When 2H-WSe₂ (space group P6₃/mmc) (+4.5% [11-20]/[0001] shear strain) is calculated with PET-OMAD-S+D3(BJ) (machine-learned potential), the energy relative to the unstrained cell is 3.059 meV/atom and the shear stress is 1.046 GPa.
When α-Sn (-0.8% uniaxial strain parallel to [001]) is calculated with GFN1-xTB (tight binding), the energy relative to the unstrained cell is 0.248 meV/atom and the uniaxial stress, positive in tension is -0.273 GPa.
We ran MACE-MPA-0+D3(BJ) (machine-learned potential) on Cd3Zn4Se7 (space group R3m) (+1% biaxial strain in the (0001) plane) and found that its energy relative to the unstrained cell is 1.494 meV/atom and its mean in-plane stress, positive in tension is 0.931 GPa.
We ran AM05 on ZnPbF₆ (space group R-3) (+3% uniaxial strain parallel to [1-100]) and found that its energy relative to the unstrained cell is 0.948 meV/atom and its uniaxial stress, positive in tension is 0.844 GPa.
We ran GAM on NaGeCl₃ (space group R3c) (+2.25% (0001) biaxial strain) and found that its energy relative to the unstrained cell is 0.896 meV/atom and its mean in-plane stress, positive in tension is 0.352 GPa.
We ran CHGNet 0.3.0 (machine-learned potential) on GeS₂ (space group P3₁21) (-0.75% (0001) biaxial strain) and found that its energy relative to the unstrained cell is 0.248 meV/atom and its mean in-plane stress, positive in tension is -0.211 GPa.
We ran PET-OMat-S (machine-learned potential) on C15 NbCr2 (space group Fd-3m) (+2.4% uniaxial strain along [110], other dimensions held) and found that its energy relative to the unstrained cell is 7.011 meV/atom and its uniaxial stress, positive in tension is 6.658 GPa.
We ran r2SCAN+D3(BJ) on 1T-HfS2 (space group P-3m1) (+1.2% shear strain between [1-100] and [11-20]) and found that its energy relative to the unstrained cell is 0.631 meV/atom and its shear stress is 0.757 GPa.
We ran PBEsol on 3R-AgGaO₂ (-1% (0001) biaxial strain) and found that its energy relative to the unstrained cell is 2.759 meV/atom and its mean in-plane stress, positive in tension is -3.181 GPa.
We ran r2SCAN on 2H-Ge (-1.2% (11-20) biaxial strain) and found that its energy relative to the unstrained cell is 3.650 meV/atom and its mean in-plane stress, positive in tension is -2.146 GPa.
We ran PBEsol on K₃ZnF₆ (space group P-1) (+1.5% (001) biaxial strain) and found that its energy relative to the unstrained cell is 0.536 meV/atom and its mean in-plane stress, positive in tension is 0.372 GPa.
We ran PET-OMAD-S+D3(BJ) (machine-learned potential) on HfZrTiS₆ (space group Cm) (-2.4% uniaxial strain parallel to [010]) and found that its energy relative to the unstrained cell is 4.588 meV/atom and its uniaxial stress, positive in tension is -3.208 GPa.
When ordered Ga₀.₅Al₁.₅PBi (space group R3m) (+1.5% (0001) biaxial strain) is calculated with SG4, the energy relative to the unstrained cell is 3.616 meV/atom and the mean in-plane stress, positive in tension is 1.504 GPa.
When RuAl₂ (space group Fddd) (-3% (001) biaxial strain) is calculated with r2SCAN, the energy relative to the unstrained cell is 33.34 meV/atom and the mean in-plane stress, positive in tension is -13.86 GPa.
We ran GFN1-xTB (tight binding) on GeBi₂Te₄ (space group R-3m) (-1% uniaxial strain parallel to [0001]) and found that its energy relative to the unstrained cell is 0.282 meV/atom and its uniaxial stress, positive in tension is -0.268 GPa.
We ran rVV10 on SnO (space group Pmn21) (+2.4% shear strain between [100] and [001]) and found that its energy relative to the unstrained cell is 0.761 meV/atom and its shear stress is 0.508 GPa.
When Pt₃Au₂Cu (space group P-3m1) (-1.5% uniaxial strain parallel to [1-100]) is calculated with SevenNet-l3i5 (machine-learned potential), the energy relative to the unstrained cell is 1.739 meV/atom and the uniaxial stress, positive in tension is -2.342 GPa.
We ran r2SCAN on SiGeN₂O (space group P1) (+0.75% (001) biaxial strain) and found that its energy relative to the unstrained cell is 1.055 meV/atom and its mean in-plane stress, positive in tension is 1.851 GPa.
We ran r2SCAN on Cs₄TlI₄Cl (space group I4) (+1.6% uniaxial strain parallel to [100]) and found that its energy relative to the unstrained cell is 0.640 meV/atom and its uniaxial stress, positive in tension is 0.240 GPa.
When YScInN3 (space group Imm2) (-1.5% biaxial strain in the (001) plane, other dimensions held) is calculated with PET-OMat-S (machine-learned potential), the energy relative to the unstrained cell is 7.637 meV/atom and the mean in-plane stress, positive in tension is -6.434 GPa.
We ran r2SCAN+D3(BJ)-ATM on Sc₂AlF₉ (space group P-3m1) (-2.4% (0001) biaxial strain) and found that its energy relative to the unstrained cell is 6.336 meV/atom and its mean in-plane stress, positive in tension is -2.915 GPa.
When zinc-blende GaAs (space group F-43m) (+2% biaxial strain in the (110) plane, other dimensions held) is calculated with GFN1-xTB (tight binding), the energy relative to the unstrained cell is 7.762 meV/atom and the mean in-plane stress, positive in tension is 2.443 GPa.
We ran optPBE-vdW on ordered W₀.₇₅Mo₀.₂₅S₀.₅Se₁.₅ (space group P3m1) (-0.75% (0001) biaxial strain) and found that its energy relative to the unstrained cell is 1.758 meV/atom and its mean in-plane stress, positive in tension is -1.705 GPa.
We ran PET-OMat-S (machine-learned potential) on Hg₂Zn₄S₅Se (space group R3m) (-1% (0001) biaxial strain) and found that its energy relative to the unstrained cell is 1.536 meV/atom and its mean in-plane stress, positive in tension is -1.089 GPa.